Simulation summary

Within DFT-HSE06, the As_i defect in alpha-alumina in R-3c, #167 (most stable configuration on the diffusion path) (remark: not checked against measurements) is found to have a lowest principal value of the elastic dipole (positive if it expands the crystal) (charge -1, Fermi level at the valence band top) of 21.1 eV, a middle principal value of the elastic dipole (positive if it expands the crystal) (charge -1, Fermi level at the valence band top) of 51.9 eV and a highest principal value of the elastic dipole (positive if it expands the crystal) (charge -1, Fermi level at the valence band top) of 59.7 eV. ZrO2:Dy (Pca2₁, 12.5% cation-site substitution, 3.12% of O sites vacant for charge balance) (at zero stress, single quasirandom Zr28Dy4O62 supercell without domain walls, tensor axes: 1 long axis, 3 along P (P = 0 in fluorite)) was studied in r²SCAN+rVV10 (remark: not checked against measurements; a more distorted form of the stress-free polar phase is lower), where its elastic constant C11 equals 339 GPa, its elastic constant C22 equals 363 GPa, its elastic constant C33 equals 374 GPa, its elastic constant C23 equals 133 GPa, its elastic constant C13 equals 120 GPa and its elastic constant C12 equals 145 GPa. the gas-phase reaction Ir(MeCp)(C4H6) → Ir(C4H6) + MeCp (C4H6: butadiene) was studied in a collision-limit estimate on ωB97M-V//PBE0-D3(BJ) (remark: not checked against measurements), where its log10 of an upper bound on the high-pressure rate constant in s⁻¹ (200 °C) equals -36.9, its log10 of an upper bound on the high-pressure rate constant in s⁻¹ (300 °C) equals -26.8 and its log10 of an upper bound on the high-pressure rate constant in s⁻¹ (400 °C) equals -19.7. The Al_Ni defect in Ni5Al3 in Cmmm, #65 (Ni site at Wyckoff position 4e, cell with a < b) was studied in PBEsol + dilute-defect thermodynamics (remark: not checked against measurements), where its effective formation energy at low temperature (stoichiometric crystal) equals 1.32 eV. Within DFT-PBEsol, η-AuSn4 in Ccce, #68 (at the r2SCAN equilibrium geometry, lattice constants ordered c < a < b) is found to have a product ρλ of resistivity and mean free path (constant mean free path, along a) of 12.1 ×10⁻¹⁶ Ω m², a product ρλ of resistivity and mean free path (constant mean free path, along b) of 13.7 ×10⁻¹⁶ Ω m², a product ρλ of resistivity and mean free path (constant mean free path, along c) of 14.3 ×10⁻¹⁶ Ω m² and a product ρλ of resistivity and mean free path (constant mean free path, from the conductivity's mean over directions) of 13.3 ×10⁻¹⁶ Ω m². Within rev-vdW-DF2, the reaction Si3H8* → SiH3SiH2* + SiH3* on Si-terminated ZrSi2(021) (axes c < a < b) (remark: the saddle is mainly another motion than the bond's breaking) is found to have a Si-Si distance in the transition state (breaking bond) of 2.37 Å, a magnitude of the transition state's imaginary frequency (rigid slab) of 22 cm-1, a net Bader charge on the adsorbate in the transition state of -0.26 e and a zero-point correction to the forward barrier of -0.05 eV. the gas-phase dissociative electron attachment e⁻ + ZrMeF2 → ZrF2 + CH3⁻ was studied in CCSD(T)//ωB97X-D3(BJ) (remark: not checked against measurements; a ground state's spin is unsure), where its thermochemical threshold energy at 0 K equals 3.17 eV. Within DFT-r2SCAN, an O atom (bonded to 1 In, 1 Ga and 2 Zn at 1.95 to 2.22 Å) in a-InGaZnO4 (cooling rate 3 K/ps) (defect-free quenched configuration #3) (remark: such values missed their lab check; a learned potential made the glass) is found to have a quadrupole coupling C_Q of ¹⁷O of 3.35 MHz and a field-gradient asymmetry η of 0.43. the reaction IrH(PF3)4(g) + 1/16 chd(g) → Ir(s) + 4 PF3(g) + 3/8 CH4(g) (chd: 1,3-cyclohexadiene) was studied in CCSD(T) with measured sublimation enthalpies, where its reaction enthalpy at 298 K equals 2.21 eV. Within PBEsol ΔSCF on HSE06 geometries, the mean line of the regular O atoms inside the orthorhombic HfO2 in a stack of layer of (100)-oriented o-HfO2 with an amorphous SiO2 underlayer (remark: one small model of the interface) is found to have a core-level O 1s binding energy (from the valence band maximum of orthorhombic HfO2, calibrated to one measured line) of 528.50 eV. BCl3 adsorbed on hydroxylated rutile SnO2(110), with 4.7 terminal OH and 4.7 bridging OH per nm² (not dissociated, surface concentration 0.78E14 cm-2) was studied in r²SCAN+rVV10 (remark: not checked against measurements; depends on the slab's thickness), where its adsorption energy (negative if bound) equals -1.31 eV. the gas-phase oxidative addition Ru(CO)4 + SiH2Cl2 → Ru(SiH2Cl)Cl(CO)4 was studied in CCSD(T)//ωB97X-D3(BJ) (remark: the same calculation in ωB97M-V missed its lab check on activation energies; its basis overbinds saddles with such heavy atoms, so the barrier is probably too low), where its activation enthalpy at 298 K (from separated reactants, singlet path) equals -1.9 kJ/mol. Within DFT-HSE06, an O vacancy with added N near the interface of orthorhombic Hf0.5Zr0.5O2(100) on amorphous SiO2 (orthorhombic Hf0.5Zr0.5O2 side, distance to interface 1 = 0.3 Å) (remark: one site in one model; this method missed its lab check) is found to have an isotropic N-14 hyperfine coupling of the atom with the most spin (charge state +2) of 28.7 MHz. Within DFT-r2SCAN, an Nb atom dissolved interstitially in amorphous Ti42C17N41 (relaxed from the largest voids, site-averaged) (remark: not checked against measurements; a learned potential made the glass) is found to have a solution energy (against bulk Nb) of -0.94 eV. An O atom (bonded to 2 In and 1 Ga; 3.39 Å from the defect) at an O vacancy holding one H (charge +1; as H on metal; the missing O was bonded to 2 In and 2 Ga; nearest metals Ga at 1.8 Å, Ga at 2.0 Å, In at 2.3 Å, In at 2.4 Å and Ga at 3.4 Å) in amorphous In-Ga-Zn oxide (In:Ga:Zn = 4:1:1) was studied in HSE06 on r²SCAN geometries (remark: such values missed their lab check; a learned potential made the glass), where its quadrupole coupling C_Q of ¹⁷O equals 4.16 MHz. Within DFT-r2SCAN, the As_O defect in alpha-quartz silica (most favourable atomic arrangement for each defect charge) (remark: the supercell may bias an open shell's anisotropy; not checked against measurements) is found to have a lowest principal value of the elastic dipole (positive if it expands the crystal) (charge 0) of 3.4 eV, a middle principal value of the elastic dipole (positive if it expands the crystal) (charge 0) of 5.2 eV and a highest principal value of the elastic dipole (positive if it expands the crystal) (charge 0) of 13.7 eV.